Simulation summary

At the HSE06 ΔSCF on r2SCAN+rVV10 geometries level, a Zn atom (in HOZn; bonded to O, and to 2 O of the surface) of the adsorbed product of the step O-ZnMe* + H2O → O-Zn(OH)* + CH4 (earlier: ZnMe2 binds at O-H and loses Me as CH4) on hydroxyl-terminated wurtzite ZnO(0001) with bridging OH at a surface density of 5.6 nm⁻² (coverage 0.92 per nm²) (remark: its lab check passed, but had no case like this; the slab has an unscreened polarization field; the slab's own field lowers the top's lines by roughly 0.2 eV against the substrate's; its calibration, in a metal, may not carry over; the product may have lower forms) shows a Zn 2p3/2 binding energy (referenced to the vacuum level of the adsorbate-free surface, calibrated to one measured line) of 1025.28 eV.